* Si(100)-(2×1), with one Cl on each dimer atom, etch step (*Si)2(*SiCl)CCl + HCl(g) → (*Si)2CHCl + *SiCl2 (HCl breaking the C-Si dimer bond; C in place of the reacting Si atom), 1.18 nm² cell: r²SCAN+rVV10 length of the new C-H bond in the product 1.09 Å, length of the new Si-Cl bond in the product 2.08 Å